Calculated properties

formula  symmetry  functional  result
BaMoO<sub>3</sub>  #8  r2SCAN+U  magnetic moment 0.0 μB/atom
Zn<sub>3</sub>Ga<sub>2</sub>Se<sub>6</sub>  #146  HSE  calculated band gap 2.2 eV